Computed values

| Compound | Space group | Case | Method | Remark | Result |
|---|---|---|---|---|---|
| Ta₂₄W₇Fe | #225 | - | DFT (r2SCAN) | - | energy of formation -0.02 eV/atom |
| CuAu-I-type Ga₂SbAs | - | Se substitutional on As (Se(As)) | a hydrogen-like model (on r²SCAN+rVV10's band mass) | a hydrogen-like estimate | defect's donor level by HSE06, below the conduction-band bottom 0.00 eV; defect's deepest level by HSE06, from the nearer band edge 0.00 eV |
| BaZrTeO₆ | #163 | (112̄4) face | DFT (r2SCAN) | - | surface energy 0.84 J/m2 |
| Cs2CaH4 | I4/mmm | - | hybrid DFT (HSE06) | - | theoretical band gap 4.05 eV |